Computed values

Os (osmium) (P63/mmc, #194), shear displacement of 1/3[-12-10] across the (10-10) slip plane, normal strain of +3% across the plane (positive = tensile), σ⊥ held at the resulting value and its work included; RPBE on r2SCAN geometries (remark: not checked against measurements; the true top may lie between two points); unstable stacking fault energy γ_usf with in-plane relaxation also allowed 956 mJ/m²
Pt (platinum) (Fm-3m, #225), shear displacement of 1/6[11-2] across the (111) slip plane, biaxially compressed by 2% in the plane; LDA on r2SCAN geometries (remark: not checked against measurements; the energy rises all the way to the end); unstable stacking fault energy γ_usf with relaxation only normal to the slip plane 249 mJ/m²
InAs (indium arsenide) (F-43m, #216), shear displacement of 1/2[1-10] across the (111) slip plane, on the shuffle plane, hole density nh = 10×10²⁰ /cm³ (free carriers); PBEsol on r2SCAN geometries (remark: not checked against measurements); unstable stacking fault energy γ_usf with relaxation only normal to the slip plane 713 mJ/m²
Pb (lead) (Fm-3m, #225), shear displacement of 1/6[11-2] across the (111) slip plane; RPBE on r2SCAN geometries (remark: not checked against measurements); unstable stacking fault energy γ_usf with relaxation only normal to the slip plane 52.2 mJ/m²; generalized stacking fault energy (GSFE) at the end of the slip path, relaxed only normal to the fault plane 43.6 mJ/m²
SiC (silicon carbide) (P63mc, #186), shear displacement of 1/3[1-100] across the (0001) slip plane, 6H polytype, glide set, 2% biaxial compressive strain in-plane; r2SCAN (remark: not checked against measurements); unstable stacking fault energy γ_usf with relaxation only normal to the slip plane 3434 mJ/m²; fractional slip displacement at the energy maximum, relaxed only along the plane normal 0.5; τ_max (relaxed only along the normal) 63.01 GPa; generalized stacking fault energy (GSFE) at the end of the slip path, relaxed only normal to the fault plane 2.5 mJ/m²
TiAl (titanium aluminide) (P4/mmm, #123), shear displacement of 1/2[1-10] across the (111) slip plane, ε∥ = +2% (biaxial, in-plane, tension positive); r2SCAN (remark: not checked against measurements; a lower, probably false magnetic state was set aside; the true top may lie between two points); unstable stacking fault energy γ_usf with in-plane relaxation also allowed 561 mJ/m²; u_max/u_slip on the γ-line, relaxed both normal to the plane and sideways 0.68
InP (indium phosphide) (F-43m, #216), shear displacement of 1/2[1-10] across the (111) slip plane, shuffle-type slip, 10×10²⁰ e⁻/cm³ of free carriers; PBEsol on r2SCAN geometries (remark: not checked against measurements); unstable stacking fault energy γ_usf with in-plane relaxation also allowed 522 mJ/m²
Ta (tantalum) (Im-3m, #229), shear displacement of 1/2[1-11] across the (110) slip plane, 3% out-of-plane compression, with work against the resulting constant stress counted in the energy; r2SCAN (remark: not checked against measurements); unstable stacking fault energy γ_usf with relaxation only normal to the slip plane 894 mJ/m²; fractional slip displacement at the energy maximum, relaxed only along the plane normal 0.5; τ_max (relaxed only along the normal) 9.94 GPa
Hf (hafnium) (P63/mmc, #194), shear displacement of 1/3[-1-123] across the (11-22) slip plane; r2SCAN (remark: not checked against measurements); unstable stacking fault energy γ_usf with in-plane relaxation also allowed 998 mJ/m²; u_max/u_slip on the γ-line, relaxed both normal to the plane and sideways 0.69
TiO2 (P42/mnm), slip by [001] on (010), between atomic planes 0.90 Å apart; HSE06 on r2SCAN geometries (remark: not checked against measurements; the crystal is soft or unstable, so it depends on the cell's height); unstable stacking fault energy γ_usf with relaxation only normal to the slip plane 1841 mJ/m²
Zr (zirconium) (P63/mmc, #194), shear displacement of 1/3[-12-10] across the (10-10) slip plane, normal strain of +3% across the plane (positive = tensile), σ⊥ held at the resulting value and its work included; LDA on r2SCAN geometries (remark: not checked against measurements); unstable stacking fault energy γ_usf with relaxation only normal to the slip plane 111 mJ/m²
CuAl2 (copper dialuminide) (I4/mcm, #140), shear displacement of 1/2[1-11] across the (121) slip plane, d = 1.17 Å between the atomic planes on either side of the cut; LDA on r2SCAN geometries (remark: not checked against measurements); unstable stacking fault energy γ_usf with in-plane relaxation also allowed 902 mJ/m²
GaAs (gallium arsenide) (F-43m, #216), shear displacement of 1/6[11-2] across the (111) slip plane, glide set, free-hole concentration of 10×10²⁰ cm⁻³; HSE06 on r2SCAN geometries (remark: not checked against measurements); unstable stacking fault energy γ_usf with relaxation only normal to the slip plane 1035 mJ/m²; generalized stacking fault energy (GSFE) at the end of the slip path, relaxed only normal to the fault plane 40.1 mJ/m²
BeCu (Pm-3m, #221), shear displacement of 1/2[1-11] across the (110) slip plane; PBEsol on r2SCAN geometries (remark: not checked against measurements); unstable stacking fault energy γ_usf with relaxation only normal to the slip plane 752 mJ/m²; generalized stacking fault energy (GSFE) at the end of the slip path, relaxed only normal to the fault plane 323 mJ/m²
CdS (F-43m), slip by 1/2[1-10] on (111), in the glide set; r2SCAN (remark: not checked against measurements); unstable stacking fault energy γ_usf with relaxation only normal to the slip plane 2148 mJ/m²; fractional slip displacement at the energy maximum, relaxed only along the plane normal 0.5; τ_max (relaxed only along the normal) 18.83 GPa
CoSi2 (cobalt disilicide) (Fm-3m, #225), shear displacement of 1/2[1-10] across the (111) slip plane, glide-plane interlayer distance 1.57 Å, biaxially stretched by 2% parallel to the slip plane; RPBE on r2SCAN geometries (remark: not checked against measurements); unstable stacking fault energy γ_usf with relaxation only normal to the slip plane 1394 mJ/m²